Computed values

Formula  Space group  System  Functional  Result
GaAlNP  Pmm2  biaxially strained by +2% in the (001) plane  SevenNet-l3i5 (machine-learned potential)  strain energy per atom 3.366 meV atom⁻¹; average in-plane stress (σxx + σyy)/2 (tensile > 0) 1.750 GPa
HfFe6Ge6  P6/mmm  NM calculation  DFT-PBEsol  E − EFM (reference started ferromagnetic) 138.0 meV per Fe atom
Pt2CuAl5  Pm  +3% biaxial strain in the (010) plane  DFT-PBEsol  density of electronic states g(E) within roughly 0.2 eV on either side of the Fermi level 0.308 states/eV per atom; strain energy per atom 5.027 meV atom⁻¹; average in-plane stress (σxx + σyy)/2 (tensile > 0) 2.546 GPa
Sc3In2N5  I4/mmm  -  rVV10  calculated lowest direct band-gap energy E_dir 0.624 eV